Simulation summary

Hf2SnS3Se3 (#146), same cell size and shape as Hf2TiS3Se3 by rVV10 (remark: without LO-TO splitting) → top zone-centre optical mode 318 cm-1
Ge2SiC (#25), biaxial ε_∥ = -1.5%, (001) plane by r2SCAN → DOS near E_F (about ±0.2 eV) 0.212 states/eV per atom, mean Fermi velocity ⟨v_F⟩ 9.674 10⁵ m/s, direction-averaged Drude plasma frequency 6.028 eV, ρ × λ (directional average) 14.35 10⁻¹⁶ Ω m²
ordered Zn0.5Cd0.5At2 (#10) by HISS+SOC (remark: doubtful: it includes the strain energy of another functional's geometry) → CdAt2–ZnAt2 mixing energy (P-3m1 endmembers as reference) 4.961 meV per atom
Pb4ZnS4Te (#44) by r2SCAN → mean atomic volume 33.4 Å³/atom